Q: What does r²SCAN give for As substituting for S (next to 2 Mo and 1 W) in WMo3S4Se4 [Imm2] (12.5% As) (remark: doubtful: the moment doesn't fit the electron count, so bands are partly filled on this k-mesh)?
A: The total spin moment per cell is 0.653 μ_B and the largest on-site spin moment is 0.123 μ_B.

Task: estimate the GGA-PBEsol result for Cl at the O position (site 3 of 3) in Ba4AgAuO6 [Cmcm, no. 63] (1 out of 12) (remark: doubtful: the moment doesn't fit the electron count, so bands are partly filled on this k-mesh).
Answer: total spin moment per cell 0.829 μ_B and largest on-site spin moment 0.143 μ_B

Task: estimate the LDA result for Mn at the Cu position (next to 8 Al and 4 Cu) in AgCu2Al4 [I4mm, no. 107] (1 out of 10) (remark: doubtful: the result may owe much to the strain of another method's geometry).
Answer: total spin moment per cell 2.915 μ_B and largest on-site spin moment 2.859 μ_B

Q: What does r²SCAN give for W at the Al position in zinc-blende aluminum antimonide (1 out of 27)?
A: The total spin moment per cell is 1 μ_B and the largest on-site spin moment is 0.780 μ_B.

Task: estimate the TM result for a neutral vacancy on the N sublattice (site 6 of 7) in Al8N7P [Cm, no. 8] (32 atoms per supercell) (remark: doubtful: the moment doesn't fit the electron count, so bands are partly filled on this k-mesh).
Answer: total spin moment per cell 0.753 μ_B and largest on-site spin moment 0.065 μ_B

Task: estimate the GGA-PBEsol result for Y at the Ca position in tetragonal calcium chloride (1 out of 8).
Answer: total spin moment per cell 1 μ_B and largest on-site spin moment 0.402 μ_B

Task: estimate the PBEsol+SOC result for Sb at the Se position in MgCd2S2Se [Imm2, no. 44] (1 out of 5).
Answer: total spin moment per cell 0.986 μ_B, largest on-site spin moment 0.210 μ_B and magnitude of the largest atomic orbital magnetic moment 0.078 μ_B

Task: estimate the HSE result for a neutral vacancy on the vanadium sublattice in LiVF4 [Cmmm, no. 65] (24 atoms per supercell).
Answer: total spin moment per cell 3 μ_B and largest on-site spin moment 1.019 μ_B

Task: estimate the r²SCAN result for Fe at the Cu position in RhCu2Al4 [Cmmm, no. 65] (1 out of 8) (remark: doubtful).
Answer: total spin moment per cell 1.289 μ_B and largest on-site spin moment 1.623 μ_B

Q: What does HSEsol give for neutral antisite K on the Sn sublattice (6-fold site) in KNaSn2Cl6 [R3, no. 146] (30 atoms per supercell) (remark: doubtful)?
A: The total spin moment per cell is 0.500 μ_B and the largest on-site spin moment is 0.174 μ_B.

Task: estimate the GGA-PBEsol result for Sn at the As position in tilasite (CaMgAsO4F) (1 out of 4).
Answer: total spin moment per cell 1 μ_B and largest on-site spin moment 0.431 μ_B

Task: estimate the r2SCAN+D3(BJ) result for Br at the S position (site 3 of 4) in HfZrS2Se2 [P3m1, no. 156] (1 out of 12) (remark: doubtful: the moment doesn't fit the electron count, so bands are partly filled on this k-mesh).
Answer: total spin moment per cell 0.616 μ_B and largest on-site spin moment 0.108 μ_B

Q: What does GGA-PBEsol give for Cu at the Fe position in iron trigallide (FeGa3) [P42/mnm, no. 136] (1 out of 8) (remark: doubtful: the moment doesn't fit the electron count, so bands are partly filled on this k-mesh)?
A: The total spin moment per cell is 0.572 μ_B and the largest on-site spin moment is 0.163 μ_B.

Q: What does LDA give for a neutral vacancy on the Ge sublattice (site 2 of 3) in strontium digermanide (SrGe2) [Pnma, no. 62] (24 atoms per supercell)?
A: The total spin moment per cell is 0.002 μ_B and the largest on-site spin moment is 0.000 μ_B.

Q: What does MVS give for Co at the Ag position in silver aluminum disulfide (AgAlS2) [P3m1, no. 156] (doped with 25% cobalt)?
A: The total spin moment per cell is 1.998 μ_B and the largest on-site spin moment is 1.956 μ_B.

Task: estimate the EV93 result for W substituting for V in α-Cu3V2O8 [P-1] (1 in 4) (remark: doubtful: the moment doesn't fit the electron count, so bands are partly filled on this k-mesh).
Answer: total spin moment per cell 3.567 μ_B and largest on-site spin moment 0.580 μ_B